InGaZnO4 (amorphous), Zn atom (neighbours O at 1.90, 1.91, 1.99 and 2.03 Å; nearest metal Zn at 2.86 Å; 4.37 Å from the defect) at an O vacancy holding two H (charge +1; as two H on metals; the missing O was bonded to 3 In and 1 Zn; nearest metals Zn at 1.7 Å, In at 2.3 Å, In at 2.3 Å, In at 2.5 Å and Zn at 3.0 Å) by r2SCAN (remark: a learned potential made the glass; the structure isn't a minimum in HSE06; the isotropic part lacks core polarization; this form is never the stable one in HSE06) → isotropic ⁶⁷Zn hyperfine coupling 6.5 MHz, principal ⁶⁷Zn hyperfine value (smallest in size) 5.3 MHz, principal ⁶⁷Zn hyperfine value (middle in size) 5.7 MHz, principal ⁶⁷Zn hyperfine value (largest in size) 8.3 MHz